Simulation summary

Cd2SeTe [R3m], +1.2% biaxial strain in the (0001) plane; PW91; calculated band gap 0.17 eV
Al2AsSb [P3m1]; RPBE; calculated band gap 0.29 eV